Relaxed structures from a DFT study of the reaction Cu(acac)2 → Cu(acac)* + acac* (dissociative adsorption) on bare Cu(111)

They can include metastable forms and reference structures, such as a clean host or a free molecule. Learned potentials proposed many of the starting structures, and made any amorphous part.

A slab (C10Cu65H14O4), relaxed in r2SCAN+rVV10 with the first 32 atoms held:
93
Lattice="10.07 0 0 -5.035 8.7209 0 0 0 25" pbc="T T F"
Cu 0 1.454 6
Cu 2.518 1.454 6
Cu 5.035 1.454 6
Cu 7.553 1.454 6
Cu -1.259 3.634 6
Cu 1.259 3.634 6
Cu 3.776 3.634 6
Cu 6.294 3.634 6
Cu -2.517 5.814 6
Cu 0 5.814 6
Cu 2.517 5.814 6
Cu 5.035 5.814 6
Cu -3.776 7.994 6
Cu -1.259 7.994 6
Cu 1.259 7.994 6
Cu 3.776 7.994 6
Cu 1.259 0.727 8.056
Cu 3.776 0.727 8.056
Cu 6.294 0.727 8.056
Cu 8.811 0.727 8.056
Cu 0 2.907 8.056
Cu 2.517 2.907 8.056
Cu 5.035 2.907 8.056
Cu 7.552 2.907 8.056
Cu -1.259 5.087 8.056
Cu 1.259 5.087 8.056
Cu 3.776 5.087 8.056
Cu 6.294 5.087 8.056
Cu -2.518 7.267 8.056
Cu 0 7.267 8.056
Cu 2.518 7.267 8.056
Cu 5.035 7.267 8.056
Cu 2.515 0.009 10.105
Cu 5.029 0.021 10.131
Cu 7.547 0 10.079
Cu 10.06 0.007 10.086
Cu -1.262 2.192 10.069
Cu 1.265 2.174 10.12
Cu 3.783 2.169 10.144
Cu 6.27 2.171 10.113
Cu -2.516 4.386 10.123
Cu -0.017 4.361 10.094
Cu 2.508 4.361 10.083
Cu 5.028 4.363 10.078
Cu -3.762 6.531 10.123
Cu -1.284 6.545 10.132
Cu 1.249 6.543 10.079
Cu 3.768 6.545 10.081
Cu 7.588 1.424 12.079
Cu -0.03 1.455 12.137
Cu -1.265 3.618 12.141
Cu 1.243 3.66 12.116
Cu 3.754 3.682 12.104
Cu 6.263 3.664 12.08
Cu 0.008 5.817 12.101
Cu 2.507 5.82 12.128
Cu 5.007 5.829 12.098
Cu -3.816 8 12.094
Cu -1.253 7.982 12.123
Cu 1.274 7.971 12.112
Cu 3.77 7.985 12.12
Cu 2.448 1.484 12.175
Cu 5.116 1.487 12.299
Cu -2.526 5.839 12.353
O 3.61 1.056 13.774
Cu 7.375 2.782 14.038
C -2.477 5.875 14.618
O 6.253 1.224 14.672
H 1.316 0.521 14.843
H -2.38 6.945 14.783
O -1.228 3.863 14.948
C -1.294 5.119 14.936
H 5.298 7.247 14.89
C 3.35 1.13 15.042
O 6.043 4.105 14.97
C 6.3 5.328 14.95
H 0.832 5.354 15.028
H -0.059 6.903 14.977
H 1.538 2.236 15.08
H 4.238 5.845 15.181
C 1.905 1.254 15.404
C -0.066 5.88 15.357
C 5.216 6.279 15.386
C 5.714 1.273 15.816
C 4.324 1.141 16.03
H 1.727 1.143 16.472
H -0.051 5.925 16.452
H 5.308 6.438 16.466
H 7.518 0.947 16.9
C 6.608 1.542 16.994
H 6.903 2.595 16.967
H 3.976 1.188 17.053
H 6.123 1.339 17.948

A slab (C10Cu65H14O4, net moment 0.3 μB), relaxed in r2SCAN+rVV10 with the first 32 atoms held:
93
Lattice="10.07 0 0 -5.035 8.7209 0 0 0 25" pbc="T T F"
Cu 0 1.454 6
Cu 2.518 1.454 6
Cu 5.035 1.454 6
Cu 7.553 1.454 6
Cu -1.259 3.634 6
Cu 1.259 3.634 6
Cu 3.776 3.634 6
Cu 6.294 3.634 6
Cu -2.517 5.814 6
Cu 0 5.814 6
Cu 2.517 5.814 6
Cu 5.035 5.814 6
Cu -3.776 7.994 6
Cu -1.259 7.994 6
Cu 1.259 7.994 6
Cu 3.776 7.994 6
Cu 1.259 0.727 8.056
Cu 3.776 0.727 8.056
Cu 6.294 0.727 8.056
Cu 8.811 0.727 8.056
Cu 0 2.907 8.056
Cu 2.517 2.907 8.056
Cu 5.035 2.907 8.056
Cu 7.552 2.907 8.056
Cu -1.259 5.087 8.056
Cu 1.259 5.087 8.056
Cu 3.776 5.087 8.056
Cu 6.294 5.087 8.056
Cu -2.518 7.267 8.056
Cu 0 7.267 8.056
Cu 2.518 7.267 8.056
Cu 5.035 7.267 8.056
Cu 2.512 0.003 10.082
Cu 5.032 0.017 10.112
Cu 7.549 0.005 10.093
Cu 10.061 0.005 10.09
Cu -1.267 2.201 10.118
Cu 1.253 2.185 10.08
Cu 6.284 2.178 10.1
Cu -2.518 4.36 10.114
Cu -0.024 4.357 10.111
Cu 2.527 4.354 10.116
Cu 5.009 4.356 10.121
Cu -1.266 6.542 10.084
Cu 1.252 6.541 10.08
Cu 3.767 6.545 10.085
Cu 6.285 6.541 10.085
Cu 3.787 2.199 10.158
Cu 0.004 1.441 12.12
Cu 2.485 1.441 12.091
Cu 7.56 1.427 12.123
Cu 1.241 3.628 12.091
Cu 6.264 3.642 12.093
Cu -2.538 5.846 12.116
Cu -0.002 5.836 12.102
Cu 2.505 5.834 12.11
Cu 5.023 5.836 12.105
Cu -3.788 7.995 12.129
Cu -1.272 7.988 12.106
Cu 1.266 7.975 12.128
Cu 3.776 7.996 12.129
Cu 5.068 1.426 12.198
Cu -1.268 3.649 12.234
Cu 3.729 3.659 12.325
Cu 6.819 2.527 14.268
O -1.601 3.613 14.263
O 5.11 1.564 14.449
H 0.682 4.974 14.406
C 3.705 3.493 14.581
C 3.975 2.1 14.684
H 3.018 0.181 14.76
H 2.676 3.767 14.794
H 1.901 1.562 14.995
C 4.683 4.473 15.011
H 3.166 6.037 15.027
O 5.897 4.246 15.145
H 4.855 6.6 15.079
C 2.904 1.178 15.189
C -0.769 3.662 15.259
C 0.07 4.898 15.318
H -0.582 5.776 15.315
C 4.163 5.828 15.419
O 7.655 1.234 15.62
C -0.627 2.676 16.215
H 0.72 4.923 16.192
H 3.036 1.096 16.274
C 8.674 1.481 16.3
H 4.131 5.865 16.512
H 4.949 8.615 16.855
H 0.142 2.823 16.962
C 9.132 0.432 17.282
H 3.293 8.443 17.465
H 9.467 0.878 18.219

A slab (C10Cu65H14O4, net moment 0.2 μB), relaxed in r2SCAN+rVV10 with the first 32 atoms held:
93
Lattice="10.07 0 0 -5.035 8.7209 0 0 0 25" pbc="T T F"
Cu 0 1.454 6
Cu 2.518 1.454 6
Cu 5.035 1.454 6
Cu 7.553 1.454 6
Cu -1.259 3.634 6
Cu 1.259 3.634 6
Cu 3.776 3.634 6
Cu 6.294 3.634 6
Cu -2.517 5.814 6
Cu 0 5.814 6
Cu 2.517 5.814 6
Cu 5.035 5.814 6
Cu -3.776 7.994 6
Cu -1.259 7.994 6
Cu 1.259 7.994 6
Cu 3.776 7.994 6
Cu 1.259 0.727 8.056
Cu 3.776 0.727 8.056
Cu 6.294 0.727 8.056
Cu 8.811 0.727 8.056
Cu 0 2.907 8.056
Cu 2.517 2.907 8.056
Cu 5.035 2.907 8.056
Cu 7.552 2.907 8.056
Cu -1.259 5.087 8.056
Cu 1.259 5.087 8.056
Cu 3.776 5.087 8.056
Cu 6.294 5.087 8.056
Cu -2.518 7.267 8.056
Cu 0 7.267 8.056
Cu 2.518 7.267 8.056
Cu 5.035 7.267 8.056
Cu 2.511 0.002 10.09
Cu 5.029 0.001 10.085
Cu 7.546 0.023 10.116
Cu 10.062 0.004 10.079
Cu 1.252 2.186 10.082
Cu 3.773 2.184 10.084
Cu 6.303 2.171 10.122
Cu -2.518 4.364 10.101
Cu -0.02 4.36 10.113
Cu 2.513 4.364 10.083
Cu 5.028 4.373 10.114
Cu -1.268 6.546 10.092
Cu 1.255 6.545 10.08
Cu 3.784 6.533 10.111
Cu 6.273 6.535 10.118
Cu 8.781 2.192 10.159
Cu 0.019 1.446 12.09
Cu 5.011 1.447 12.104
Cu 2.514 1.457 12.129
Cu 1.263 3.639 12.107
Cu 3.75 3.615 12.115
Cu 6.29 3.619 12.094
Cu -2.505 5.848 12.12
Cu 0.005 5.844 12.128
Cu 2.492 5.814 12.104
Cu -3.777 8.018 12.117
Cu -1.269 8.008 12.127
Cu 1.239 7.988 12.11
Cu 3.781 7.996 12.09
Cu -1.261 3.69 12.199
Cu 5.017 5.813 12.235
Cu 7.543 1.414 12.324
Cu 6.997 4.658 14.263
O 5.247 5.57 14.264
O -1.396 3.64 14.44
H 2.94 6.87 14.411
C 7.68 1.471 14.58
C -1.307 2.389 14.677
H 7.946 0.441 14.796
H 0.834 2.506 14.762
H 0.187 0.849 14.972
C 6.349 1.845 15.015
H 4.416 0.94 15.069
O 5.952 3.014 15.146
H 0.706 8.472 15.069
C 0.022 1.908 15.179
H 2.867 5.388 15.342
C 4.799 6.262 15.266
C 3.31 6.388 15.329
C 5.424 0.73 15.432
O -2.347 6.008 15.623
C 5.591 6.857 16.228
H 2.973 6.952 16.198
H 0.024 2.046 16.267
C -3.061 6.768 16.312
H 5.386 0.711 16.525
H -2.355 8.687 16.919
H 5.087 7.449 16.982
C -2.37 7.665 17.308
H -1.345 7.331 17.456
H -2.903 7.689 18.26

A slab (C10Cu65H14O4, net moment 1 μB), relaxed in r2SCAN+rVV10 with the first 32 atoms held:
93
Lattice="10.07 0 0 -5.035 8.7209 0 0 0 25" pbc="T T F"
Cu 0 1.454 6
Cu 2.518 1.454 6
Cu 5.035 1.454 6
Cu 7.552 1.454 6
Cu -1.259 3.634 6
Cu 1.259 3.634 6
Cu 3.776 3.634 6
Cu 6.294 3.634 6
Cu -2.518 5.814 6
Cu 0 5.814 6
Cu 2.518 5.814 6
Cu 5.035 5.814 6
Cu -3.776 7.994 6
Cu -1.259 7.994 6
Cu 1.259 7.994 6
Cu 3.776 7.994 6
Cu 1.259 0.727 8.056
Cu 3.776 0.727 8.056
Cu 6.294 0.727 8.056
Cu 8.811 0.727 8.056
Cu 0 2.907 8.056
Cu 2.518 2.907 8.056
Cu 5.035 2.907 8.056
Cu 7.552 2.907 8.056
Cu -1.259 5.087 8.056
Cu 1.259 5.087 8.056
Cu 3.776 5.087 8.056
Cu 6.294 5.087 8.056
Cu -2.518 7.267 8.056
Cu 0 7.267 8.056
Cu 2.518 7.267 8.056
Cu 5.035 7.267 8.056
Cu 2.507 0.005 10.093
Cu 5.028 0.01 10.107
Cu 7.545 0.005 10.094
Cu 10.06 0.003 10.088
Cu -1.269 2.199 10.126
Cu 1.252 2.187 10.091
Cu 3.771 2.186 10.107
Cu 6.28 2.183 10.1
Cu -2.511 4.354 10.127
Cu -0.018 4.356 10.121
Cu 2.512 4.366 10.097
Cu 5.026 4.37 10.098
Cu -1.268 6.545 10.091
Cu 1.252 6.547 10.086
Cu 3.77 6.542 10.098
Cu 6.28 6.542 10.097
Cu 0.006 1.444 12.105
Cu 7.527 1.448 12.12
Cu 2.503 1.454 12.131
Cu 1.276 3.636 12.127
Cu 3.77 3.643 12.144
Cu 6.264 3.635 12.119
Cu -2.536 5.83 12.11
Cu 0 5.834 12.104
Cu 2.502 5.825 12.129
Cu -3.786 7.998 12.133
Cu -1.274 8.006 12.123
Cu 1.248 7.998 12.136
Cu 3.764 7.997 12.123
Cu 5.015 1.46 12.172
Cu 5.02 5.824 12.155
Cu -1.248 3.636 12.272
C -1.099 3.598 14.692
H -0.017 3.659 14.729
H 0.211 1.297 14.779
Cu 5.755 3.417 14.836
H -0.067 6.05 14.754
H -1.621 6.914 14.838
H 8.85 0.236 14.904
C 8.395 2.326 14.943
C -1.815 4.796 14.939
H 2.26 6.302 14.944
H 2.389 0.306 14.996
O 7.155 2.096 15.015
O 6.997 4.879 15.027
O 4.544 1.962 15.119
O 4.407 4.752 15.081
C 9.301 1.17 15.241
C -1.057 6.06 15.209
C 3.379 2.074 15.614
C 3.258 4.544 15.585
C 2.71 0.772 15.937
C 2.714 3.283 15.857
C 2.479 5.786 15.888
H -0.639 1.113 16.328
H 1.734 3.239 16.313
H -0.946 6.169 16.294
H 3.436 0.103 16.398
H 1.55 5.579 16.414
H 3.099 6.463 16.479
H 1.845 0.895 16.584

A slab (C10Cu65H14O4), relaxed in r2SCAN+rVV10 with the first 32 atoms held:
93
Lattice="10.07 0 0 -5.035 8.7209 0 0 0 25" pbc="T T F"
Cu 0 1.454 6
Cu 2.518 1.454 6
Cu 5.035 1.454 6
Cu 7.553 1.454 6
Cu -1.259 3.634 6
Cu 1.259 3.634 6
Cu 3.776 3.634 6
Cu 6.294 3.634 6
Cu -2.517 5.814 6
Cu 0 5.814 6
Cu 2.517 5.814 6
Cu 5.035 5.814 6
Cu -3.776 7.994 6
Cu -1.259 7.994 6
Cu 1.259 7.994 6
Cu 3.776 7.994 6
Cu 1.259 0.727 8.056
Cu 3.776 0.727 8.056
Cu 6.294 0.727 8.056
Cu 8.811 0.727 8.056
Cu 0 2.907 8.056
Cu 2.517 2.907 8.056
Cu 5.035 2.907 8.056
Cu 7.552 2.907 8.056
Cu -1.259 5.087 8.056
Cu 1.259 5.087 8.056
Cu 3.776 5.087 8.056
Cu 6.294 5.087 8.056
Cu -2.518 7.267 8.056
Cu 0 7.267 8.056
Cu 2.518 7.267 8.056
Cu 5.035 7.267 8.056
Cu 2.511 0.003 10.092
Cu 5.036 0.015 10.101
Cu 1.253 2.18 10.084
Cu 3.788 2.18 10.111
Cu 6.293 2.184 10.126
Cu 8.791 2.187 10.146
Cu -0.02 4.349 10.119
Cu -2.505 4.353 10.116
Cu 2.513 4.363 10.081
Cu 5.023 4.356 10.055
Cu -3.777 6.548 10.065
Cu -1.272 6.542 10.097
Cu 1.245 6.547 10.072
Cu 3.754 6.572 10.091
Cu 5.016 8.707 10.123
Cu 7.567 0.019 10.17
Cu 4.996 5.83 12.013
Cu 0.029 1.442 12.096
Cu 2.522 1.457 12.126
Cu 1.279 3.633 12.114
Cu 3.764 3.651 12.125
Cu 6.251 3.706 12.103
Cu -2.536 5.83 12.146
Cu -0.013 5.828 12.113
Cu 2.481 5.811 12.081
Cu -3.753 7.986 12.114
Cu -1.261 7.993 12.127
Cu 1.24 7.961 12.104
Cu 5.011 1.444 12.179
Cu 7.546 1.483 12.218
Cu -1.243 3.649 12.236
Cu 3.787 7.99 12.33
O 6.422 1.724 13.996
Cu 5.998 5.249 14.08
O -1.215 3.342 14.235
C 4.073 7.806 14.578
H 3.938 2.646 14.787
H 3.437 8.668 14.768
H 0.198 1.453 14.92
C 6.047 2.538 14.901
O 4.09 5.439 14.894
H 1.55 5.618 14.94
C 3.477 6.533 14.889
O -3.728 7.115 14.891
C -4.604 8.016 14.884
H 1.883 0.857 15.031
H 1.492 7.404 14.992
C -1.927 3.975 15.067
H -0.948 5.853 15.075
C 0.848 0.673 15.322
C 2.036 6.517 15.323
C 6.78 3.671 15.356
C 4.694 2.286 15.498
H 4.544 1.212 15.616
C -1.278 5.108 15.809
H 6.361 4.166 16.228
H -0.385 4.735 16.317
H 0.79 0.715 16.415
H 4.542 2.809 16.441
H 2.007 6.476 16.417
H -1.944 5.592 16.52

A slab (C10Cu65H14O4), relaxed in r2SCAN+rVV10 with the first 32 atoms held:
93
Lattice="10.07 0 0 -5.035 8.7209 0 0 0 25" pbc="T T F"
Cu 0 1.454 6
Cu 2.518 1.454 6
Cu 5.035 1.454 6
Cu 7.553 1.454 6
Cu -1.259 3.634 6
Cu 1.259 3.634 6
Cu 3.776 3.634 6
Cu 6.294 3.634 6
Cu -2.517 5.814 6
Cu 0 5.814 6
Cu 2.517 5.814 6
Cu 5.035 5.814 6
Cu -3.776 7.994 6
Cu -1.259 7.994 6
Cu 1.259 7.994 6
Cu 3.776 7.994 6
Cu 1.259 0.727 8.056
Cu 3.776 0.727 8.056
Cu 6.294 0.727 8.056
Cu 8.811 0.727 8.056
Cu 0 2.907 8.056
Cu 2.517 2.907 8.056
Cu 5.035 2.907 8.056
Cu 7.552 2.907 8.056
Cu -1.259 5.087 8.056
Cu 1.259 5.087 8.056
Cu 3.776 5.087 8.056
Cu 6.294 5.087 8.056
Cu -2.518 7.267 8.056
Cu 0 7.267 8.056
Cu 2.518 7.267 8.056
Cu 5.035 7.267 8.056
Cu 2.51 0.001 10.093
Cu 5.035 0.007 10.083
Cu 1.248 2.179 10.083
Cu 3.773 2.186 10.086
Cu 6.301 2.181 10.127
Cu -2.506 4.347 10.119
Cu -0.018 4.354 10.122
Cu 2.516 4.365 10.084
Cu 5.027 4.351 10.059
Cu -3.78 6.547 10.062
Cu -1.266 6.541 10.094
Cu 1.247 6.551 10.081
Cu 3.758 6.57 10.09
Cu 5.014 8.707 10.129
Cu 7.569 0.02 10.178
Cu 8.792 2.194 10.161
Cu 5.001 5.813 12.016
Cu 0.027 1.441 12.1
Cu 2.52 1.452 12.122
Cu 4.997 1.451 12.105
Cu 1.291 3.623 12.104
Cu 3.769 3.636 12.133
Cu 6.249 3.681 12.132
Cu -2.528 5.832 12.105
Cu -0.002 5.84 12.122
Cu 2.482 5.812 12.078
Cu -3.751 7.976 12.122
Cu -1.257 8.001 12.128
Cu 1.228 7.99 12.122
Cu 7.52 1.472 12.252
Cu -1.24 3.647 12.252
Cu 3.783 7.966 12.323
Cu 6.113 5.309 14.058
O 7.422 1.838 14.234
O -0.851 4.085 14.195
C 4.011 7.715 14.547
H 4.956 1.437 14.743
H 3.304 8.519 14.734
O -3.732 7.236 14.806
C 5.382 8.053 14.827
H -0.082 1.458 14.87
C 6.725 2.61 14.95
H 1.661 5.355 14.944
O 4.232 5.359 14.908
C 3.531 6.399 14.886
H 1.653 1.022 14.992
H 1.496 7.13 15.028
C -1.662 4.499 15.076
H -0.945 6.495 15.227
C 0.638 0.741 15.271
C 7.132 3.922 15.344
C 2.101 6.275 15.333
C 5.422 2.088 15.489
H 4.736 2.89 15.761
C -1.23 5.68 15.898
H 6.586 4.338 16.187
H 0.564 0.773 16.364
H 5.628 1.475 16.373
H 2.094 6.213 16.427
H -0.346 5.399 16.474
H -2.01 6.032 16.57

A slab (C10Cu65H14O4), relaxed in r2SCAN+rVV10 with the first 32 atoms held:
93
Lattice="10.07 0 0 -5.035 8.7209 0 0 0 25" pbc="T T F"
Cu 0 1.454 6
Cu 2.518 1.454 6
Cu 5.035 1.454 6
Cu 7.553 1.454 6
Cu -1.259 3.634 6
Cu 1.259 3.634 6
Cu 3.776 3.634 6
Cu 6.294 3.634 6
Cu -2.517 5.814 6
Cu 0 5.814 6
Cu 2.517 5.814 6
Cu 5.035 5.814 6
Cu -3.776 7.994 6
Cu -1.259 7.994 6
Cu 1.259 7.994 6
Cu 3.776 7.994 6
Cu 1.259 0.727 8.056
Cu 3.776 0.727 8.056
Cu 6.294 0.727 8.056
Cu 8.811 0.727 8.056
Cu 0 2.907 8.056
Cu 2.517 2.907 8.056
Cu 5.035 2.907 8.056
Cu 7.552 2.907 8.056
Cu -1.259 5.087 8.056
Cu 1.259 5.087 8.056
Cu 3.776 5.087 8.056
Cu 6.294 5.087 8.056
Cu -2.518 7.267 8.056
Cu 0 7.267 8.056
Cu 2.518 7.267 8.056
Cu 5.035 7.267 8.056
Cu 2.514 0.031 10.123
Cu 7.56 0.002 10.108
Cu 10.06 0.014 10.125
Cu -1.26 2.187 10.138
Cu 3.741 2.185 10.094
Cu 6.288 2.191 10.058
Cu -2.511 4.348 10.127
Cu -0.019 4.35 10.112
Cu 2.515 4.365 10.087
Cu 5.035 4.365 10.086
Cu -1.267 6.535 10.08
Cu 1.254 6.542 10.088
Cu 6.29 6.543 10.081
Cu 3.779 6.561 10.111
Cu -0.009 8.711 10.06
Cu 1.247 2.161 10.167
Cu 5.005 1.43 12.014
Cu 7.462 1.467 12.101
Cu 6.268 3.623 12.147
Cu 1.284 3.665 12.099
Cu 3.784 3.658 12.11
Cu -2.532 5.819 12.115
Cu 0.003 5.836 12.112
Cu 2.515 5.827 12.121
Cu 5.043 5.815 12.123
Cu -3.756 7.975 12.1
Cu -1.263 7.971 12.089
Cu 1.239 7.988 12.124
Cu -0.019 1.466 12.208
Cu -1.258 3.662 12.236
Cu 3.772 7.973 12.189
Cu 2.529 1.467 12.33
O 9.211 0.565 13.97
Cu 5.996 2.005 14.091
O -0.97 3.467 14.226
C 2.817 1.634 14.585
H 1.751 1.522 14.773
H 2.149 7.608 14.76
C 3.612 0.476 14.895
O 4.866 0.451 14.899
C 8.334 0.656 14.892
C 3.34 2.943 14.889
O 4.56 3.244 14.897
H 1.358 3.828 14.928
H 2.722 4.984 15.021
H -1.607 7.071 14.951
H -3.177 7.922 14.988
C 8.195 3.191 15.064
H 7.068 4.982 15.059
C 2.361 4 15.323
C -2.139 7.946 15.327
C 7.756 1.867 15.365
C 2.825 8.085 15.484
H 3.676 7.416 15.621
C 7.559 4.338 15.797
H 7.125 1.765 16.242
H -1.728 4.93 16.276
H 2.302 3.981 16.417
H -2.128 7.904 16.422
H 2.277 8.22 16.414
H 6.819 4.022 16.529

A slab (C10Cu65H14O4), relaxed in r2SCAN+rVV10 with the first 32 atoms held:
93
Lattice="10.07 0 0 -5.035 8.7209 0 0 0 25" pbc="T T F"
Cu 0 1.454 6
Cu 2.518 1.454 6
Cu 5.035 1.454 6
Cu 7.552 1.454 6
Cu -1.259 3.634 6
Cu 1.259 3.634 6
Cu 3.776 3.634 6
Cu 6.294 3.634 6
Cu -2.518 5.814 6
Cu 0 5.814 6
Cu 2.518 5.814 6
Cu 5.035 5.814 6
Cu -3.776 7.994 6
Cu -1.259 7.994 6
Cu 1.259 7.994 6
Cu 3.776 7.994 6
Cu 1.259 0.727 8.056
Cu 3.776 0.727 8.056
Cu 6.294 0.727 8.056
Cu 8.811 0.727 8.056
Cu 0 2.907 8.056
Cu 2.518 2.907 8.056
Cu 5.035 2.907 8.056
Cu 7.552 2.907 8.056
Cu -1.259 5.087 8.056
Cu 1.259 5.087 8.056
Cu 3.776 5.087 8.056
Cu 6.294 5.087 8.056
Cu -2.518 7.267 8.056
Cu 0 7.267 8.056
Cu 2.518 7.267 8.056
Cu 5.035 7.267 8.056
Cu 2.505 0.001 10.083
Cu 5.032 0.006 10.084
Cu 10.04 -0.001 10.131
Cu -1.261 2.184 10.062
Cu 1.249 2.184 10.095
Cu 3.773 2.185 10.087
Cu 6.275 2.188 10.06
Cu -2.529 4.388 10.118
Cu -0.009 4.365 10.095
Cu 2.517 4.368 10.084
Cu 5.034 4.377 10.127
Cu -1.279 6.538 10.124
Cu 1.254 6.535 10.083
Cu 2.527 8.699 10.09
Cu 6.29 6.528 10.161
Cu 3.796 6.554 10.178
Cu 7.527 1.435 12.015
Cu -0.012 1.497 12.124
Cu 2.509 1.47 12.123
Cu 5.025 1.458 12.132
Cu -1.257 3.628 12.1
Cu 1.258 3.646 12.129
Cu 3.748 3.616 12.106
Cu 6.306 3.583 12.129
Cu 0.015 5.812 12.13
Cu 2.491 5.803 12.125
Cu -3.781 8.037 12.1
Cu -1.261 8.041 12.103
Cu 1.232 7.977 12.079
Cu -2.504 5.837 12.253
Cu 5.026 5.788 12.254
Cu 3.748 8.024 12.324
Cu 7.657 2.649 14.056
O 5.34 5.532 14.234
O -1.879 5.936 14.184
C 3.646 8.344 14.55
H 3.785 3.544 14.715
H 3.985 7.328 14.742
C 9.665 0.638 14.823
O -0.628 1.875 14.794
O 6.759 1.002 14.91
H -3.82 7.917 14.874
C 2.268 8.593 14.888
H 1.714 0.916 14.981
C 5.651 4.543 14.955
H 1.876 6.469 15.044
H 0.424 7.503 14.951
C -1.934 5.032 15.07
H 0.148 4.623 15.208
C 0.959 0.183 15.268
C 6.989 4.231 15.348
C 1.44 7.423 15.342
C 4.54 3.687 15.495
H 4.893 2.717 15.845
C -0.693 4.801 15.885
H 7.073 3.552 16.193
H 4.055 4.219 16.319
H 0.952 0.112 16.362
H 1.382 7.455 16.436
H -0.476 5.707 16.454
H -0.786 3.954 16.561
